Simulation summary

HSE06 + SOC run on Y(NO3)3 (space group P2_1/c), conduction electrons finished: largest ratio of power factor to scattering time at 300 K = 4.8 ×10¹⁰ W/(m K² s), largest ratio of power factor to scattering time at 600 K = 7.2 ×10¹⁰ W/(m K² s), largest ratio of power factor to scattering time at 900 K = 7.6 ×10¹⁰ W/(m K² s)
r2SCAN + SOC run on CaTaNbO6 (calcium tantalum niobium oxide) (space group P-31c), p-type conduction finished: largest ratio of power factor to scattering time at 300 K = 19 ×10¹⁰ W/(m K² s), largest ratio of power factor to scattering time at 600 K = 27 ×10¹⁰ W/(m K² s), largest ratio of power factor to scattering time at 900 K = 29 ×10¹⁰ W/(m K² s)
r2SCAN + SOC run on Hg2CdSe3 (space group Cc), holes (remark: The undoped crystal's own electrons and holes change the coefficient by 10 μV/K or more up to 10¹⁹ per cm³ at 300 K, up to 10²⁰ at 600 K and up to 10²⁰ at 900 K, and the second set's often at heavier doping and lower temperature too. Those values, of which some even have their sign reversed, hang on the gap, and on giving electrons and holes the same relaxation time. r2SCAN can close a real gap) finished: largest ratio of power factor to scattering time at 300 K with a thermopower of at least 100 μV/K in magnitude = 5.8 ×10¹⁰ W/(m K² s), largest ratio of power factor to scattering time at 600 K with a thermopower of at least 100 μV/K in magnitude = 27 ×10¹⁰ W/(m K² s)
r2SCAN + SOC run on Sr2LaGaO5 (strontium lanthanum gallium oxide) (space group Fmmm), conduction electrons finished: largest ratio of power factor to scattering time at 300 K = 9.4 ×10¹⁰ W/(m K² s), largest ratio of power factor to scattering time at 600 K = 15 ×10¹⁰ W/(m K² s), largest ratio of power factor to scattering time at 900 K = 15 ×10¹⁰ W/(m K² s)
r2SCAN + SOC run on Hg4CdTeSe4 (space group I-4m2), p-type conduction (remark: The undoped crystal's own electrons and holes change the coefficient by 10 μV/K or more up to 10¹⁹ per cm³ at 300 K, up to 10²⁰ at 600 K and up to 10²⁰ at 900 K, and the second set's often at heavier doping and lower temperature too. Those values, of which some even have their sign reversed, hang on the gap, and on giving electrons and holes the same relaxation time. r2SCAN can close a real gap) finished: largest ratio of power factor to scattering time at 300 K = 4.3 ×10¹⁰ W/(m K² s), largest ratio of power factor to scattering time at 600 K = 14 ×10¹⁰ W/(m K² s), largest ratio of power factor to scattering time at 900 K = 28 ×10¹⁰ W/(m K² s)
HSE06 + SOC run on CuGaTeSe (space group Cc), electrons finished: largest ratio of power factor to scattering time at 300 K = 5.4 ×10¹⁰ W/(m K² s), largest ratio of power factor to scattering time at 600 K = 21 ×10¹⁰ W/(m K² s), largest ratio of power factor to scattering time at 900 K = 43 ×10¹⁰ W/(m K² s)
r2SCAN + SOC run on BeZnGe2As4 (space group I-42m), p-type conduction (remark: The undoped crystal's own electrons and holes change the coefficient by 10 μV/K or more up to 10¹⁹ per cm³ at 300 K, up to 10²⁰ at 600 K and up to 10²⁰ at 900 K, and the second set's often at heavier doping and lower temperature too. Those values, of which some even have their sign reversed, hang on the gap, and on giving electrons and holes the same relaxation time. r2SCAN can close a real gap. HSE06 gives these bands a gap of 0.37 eV) finished: largest ratio of power factor to scattering time at 300 K with a thermopower of at least 100 μV/K in magnitude = 6.3 ×10¹⁰ W/(m K² s), largest ratio of power factor to scattering time at 600 K with a thermopower of at least 100 μV/K in magnitude = 28 ×10¹⁰ W/(m K² s)
r2SCAN + SOC run on CdSnAsP (space group I212121), electrons (remark: The undoped crystal's own electrons and holes change the coefficient by 10 μV/K or more up to 10¹⁸ per cm³ at 900 K, and the second set's often at heavier doping and lower temperature too. Those values hang on the gap, and on giving electrons and holes the same relaxation time. r2SCAN usually makes a gap too narrow. HSE06 gives these bands a gap of 0.75 eV) finished: largest ratio of power factor to scattering time at 900 K with a thermopower of at least 100 μV/K in magnitude = 4.1 ×10¹⁰ W/(m K² s)